Computed values

Crystal, Space group, Case, Functional, Result
α′-Ag3In, -, "Cr incorporated on the Ag sublattice, sublattice concentration 1/24", MACE-MPA-0 (machine-learned potential), substitution energy 0.93 eV
ordered InSe0.75S0.25, No. 187, "As incorporated on the Se sublattice (site 2 of 3), sublattice concentration 1/18", r2SCAN+D3(BJ), a-axis lattice constant 4.004 Å; cell length c 33.17 Å; mean distance between the dopant and its 3 nearest neighbours 2.572 Å; volume change per atom -0.231 %
PtNi2Cu3, Cm, "(010) surface, 6.5 Å film", DFT-PBEsol, mean nearest-neighbour distance 2.426 Å; height difference between the highest and lowest nuclei in the film 5.151 Å; shortest interatomic contact 2.375 Å
RhCo2Ni(11-20), No. 156, film 7.7 angstroms in thickness, DFT (r2SCAN), electron work function 4.36 eV